MACE-MPA-0 (machine-learned potential) gives Zr3Te (zirconium telluride) (P4/mmm) a lowest optical phonon at the zone centre (negative if imaginary) of -128.8 cm⁻¹.
LDA predicts that B11 AgTi (remark: without LO-TO splitting) has a highest zone-center phonon of 308 cm⁻¹.
GGA-PBEsol predicts that the Mg-La-Ag-Hg compound MgLaAg2Hg2 (P-3m1) (remark: without LO-TO splitting) has a highest zone-center phonon of 200 cm⁻¹.
SOGGA gives the Au-In-Al compound Au2InAl3 (P-4m2) a density of states within about 0.2 eV of the Fermi level of 0.286 states/eV per atom.